DFT results

With HSE06 on r2SCAN geometries, we obtain for an H atom (of a hydroxyl; nearest O at 0.981 and 2.00 Å; its O has Zn at 2.05 Å (which has 5 O), In at 2.21 Å (5 O), In at 2.37 Å (6 O)) at interstitial H (charge +1; as a hydroxyl; nearest metals In at 2.6 Å, In at 2.6 Å, Zn at 2.8 Å, In at 2.8 Å and Zn at 3.0 Å) in low-density non-crystalline InGaZnO$_4$ (mass density 4.75 g/cm³) (remark: such values missed their lab check, which had only other elements; a learned potential made the glass) a C_Q(²H) of 0.250 MHz and an electric field gradient asymmetry parameter of 0.06.